Calculated properties

| Compound | Case | Theory | Remark | Lower limit of log10 of the uptake rate on Mo(110) over that on dried SiO2 (400 °C) | Lower limit of log10 of the uptake rate on Mo(110) over that on dried SiO2 (550 °C) | Upper limit of log10 of the uptake rate on Mo(110) over that on dried SiO2 (400 °C) | Upper limit of log10 of the uptake rate on Mo(110) over that on dried SiO2 (550 °C) |
|---|---|---|---|---|---|---|---|
| bare Mo(110) versus dried amorphous SiO2, with strained, exposed Si and 1.4 free OH per nm² | initial uptake of MoCl5 after the inhibitor (dimethylamino)trimethylsilane (100 Pa; a full layer wherever it stays), p_precursor = 10 Pa | transition-state theory on rev-vdW-DF2//r2SCAN+rVV10 (no better than guessing on published processes) | this method missed its lab check on sticking probabilities; first steps on ideal surfaces, not a film's selectivity; one patch of a glass that a learned potential made; the limits are for a further step that takes 1 s or no time; the slab has a lower form; this approach missed its lab check on selectivity; uptake on Mo(110) may be too high | 7.5 | 7.0 | 10.5 | 11.7 |